Computed values

| compound | space group | case | functional | result | experiment |
|---|---|---|---|---|---|
| Cu2Ag3Zr3 | P-62m, hexagonal | - | HSEsol | volume 17.8 Å3/atom | - |
| wurtzite BAs | P63mc | - | DFT (r2SCAN) | lattice constant a 3.365 Å; unit-cell edge length c 5.576 Å; volumetric mass density 5.206 g/cc; mean nearest-neighbour (NN) spacing 2.066 Å; average distance between As and its 4 nearest neighbours 2.071 Å | BAs (zincblende, F-43m): density = 5.22 g/cm³ (300 K) |
| RaAg2SiS4 | I-42m, tetragonal | - | PET-MAD-S 1.6 (machine-learned potential) | modulus of rigidity (Hill average) 13.42 GPa; Hill-averaged Young's modulus 36.88 GPa; elastic stiffness c11 71.66 GPa; elastic stiffness c12 52.73 GPa; elastic stiffness c13 37.98 GPa; elastic stiffness c33 52.16 GPa | - |
| Zn3Pt2Mg | P6/mmm, hexagonal | - | HISS | lowest ω_opt(Γ) (< 0 if imaginary) 48.20 cm^-1 | - |
| SnPdBaSi2 | I4mm, tetragonal | using the BaPdGeSi2 cell parameters | DFT (r2SCAN) | mean nearest-neighbour (NN) spacing 2.659 Å; mean distance d_avg of the 5 nearest atoms from the Sn site 2.713 Å | - |
| NiPt2Fe | P4/mmm, tetragonal | - | WC | heat of formation -0.18 eV/atom | - |
| LaRu2GeAs | I4mm | - | hybrid DFT (HSE06) | volume 18.4 Å3/atom | - |
| Pd5AgV2 | I4/mmm, tetragonal | using the V2NiPd5 cell parameters | vdW-DF2 | calculated electronic band gap 0.00 eV | - |